Computed values

When sodium bismuth sulfide (NaBiS$_{2}$) [No. 166] is calculated with PBEsol, the volume per atom is 23 Å^3/atom.

When half-Heusler TiPtGe [No. 216] (at 6 gigapascals) is calculated with PET-OMAD-S (machine-learned potential), the G$_{H}$ is 62.84 GPa, the E$_{Hill}$ is 169.9 GPa, the single-crystal elastic constant C11 is 245.4 GPa, the single-crystal elastic constant C12 is 163.5 GPa, the single-crystal elastic constant C44 is 83.71 GPa and the Hill-averaged Poisson ratio is 0.352.